{"formula": "triclinic TiLi2Cs2O4", "sg": "P-1", "xc": "r²SCAN", "bulk modulus [GPa]": 37.8}
{"formula": "CaNH", "sg": "Pnma", "xc": "HSE06", "computed smallest direct gap [eV]": 2.67, "computed electronic band gap Eg with SOC included [eV]": 2.67}
{"formula": "tetragonal SnAl2Ti5", "sg": "I4/mcm", "xc": "r²SCAN", "electronic density of states at the Fermi level N(EF) [per eV per atom]": 0.77}
{"formula": "Cu2GaTe2Se", "sg": "Cc", "xc": "r2SCAN+rVV10", "bulk modulus B [GPa]": 65}
{"formula": "La2NiPtZn4", "sg": "Amm2", "xc": "r²SCAN", "computed bandgap [eV]": 0.00}
{"formula": "orthorhombic SnRuLa", "sg": "Pnma", "xc": "r²SCAN", "CIELAB lightness L*": 75, "CIELAB a*": -1, "CIELAB b*": -2, "chroma (C*ab)": 2}
{"formula": "Ti6GaAs2", "sg": "P-62m", "xc": "r²SCAN", "position of the reflectivity dip [nm]": 530, "dip reflectivity R_dip [%]": 40}
{"formula": "Pd12PtZn3", "sg": "P4/mmm", "xc": "r²SCAN", "formation enthalpy [eV atom⁻¹]": -0.25}